- hexagonal V2AlC (vanadium aluminium carbide) (space group P63/mmc), germanium interstitial defect (Ge(i)): DFT (r2SCAN) Ge magnetic moment 0 Bohr magnetons, Ω_rel 15.5 Å^3, d_min(Ge-Al) 2.25 Å, d_min(Ge-V) 2.67 Å